{"compound": "ScTa2Sn4", "space_group": "I4/mmm", "method": "HSE06", "electronic density of states near the Fermi level (within about 0.2 eV) [states/eV per atom]": 0.630}
{"compound": "DyPdAl2", "space_group": "Cmcm", "method": "MACE-MPA-0 (machine-learned potential)", "volume [Å3/atom]": 19.2}
{"compound": "Lu2Pt5Si2", "space_group": "P4/mmm", "method": "PET-OMat-S (machine-learned potential)", "second-order elastic constant C44 [GPa]": 79.49, "isotropic Poisson ratio (VRH)": 0.342, "polycrystalline longitudinal sound velocity [km/s]": 4.007, "transverse sound velocity vt of the polycrystalline aggregate [km/s]": 1.962, "ΘD (elastic) [K]": 255.6}
{"compound": "RuCo3Ni3", "space_group": "R3m", "system": "+2.25% biaxial strain in the (0001) plane", "method": "mTASK", "degree of spin polarisation around EF [%]": -60.48, "largest local magnetic moment (spin contribution) [μB]": 2.156}
{"compound": "CaCu2Se2", "space_group": "P-3m1", "system": "on the lattice of CaCu2S2", "method": "PBEsol", "electron effective mass [m_e]": 0.15}
{"compound": "C14H8Se2", "space_group": "P2_1/c", "method": "r²SCAN+rVV10", "electron effective mass [m_e]": 2.14}
{"compound": "In2Al4P3Sb3", "space_group": "P3m1", "method": "r²SCAN", "unit cell dimension a [Å]": 4.210, "c lattice constant [Å]": 20.73, "crystal density [g/cm3]": 4.154, "average nearest-neighbor distance [Å]": 2.497, "shortest bond length from Al to its first coordination sphere [Å]": 2.356, "maximum first-shell bond length around aluminum [Å]": 2.663}
{"compound": "CoPtNiSi3", "space_group": "Pmm2", "system": "-2.4% uniaxial strain along [100]", "method": "PET-OMat-S (machine-learned potential)", "remark": "doubtful: it relaxed to a cell whose proportions differ from the given one's by over 8%", "volume [Å3/atom]": 13.8}
{"compound": "InB2NSb2", "space_group": "P3m1", "method": "PBEsol", "volume [Å3/atom]": 17.4}
{"compound": "YHf3N4", "space_group": "P6_3/mmc", "method": "PBEsol", "lowest optical phonon frequency at Γ (imaginary shown as negative) [cm-1]": 51.25}
{"compound": "In6AlSb7", "space_group": "R3m", "system": "-1% uniaxial strain along [0001]", "method": "r²SCAN", "volume [Å3/atom]": 34.2}
{"compound": "MnNi5Zn6", "space_group": "Immm", "method": "PBEsol", "unit cell dimension a [Å]": 3.776, "b [Å]": 6.613, "c lattice constant [Å]": 11.29, "crystal density [g/cm3]": 8.727, "average nearest-neighbor distance [Å]": 2.480}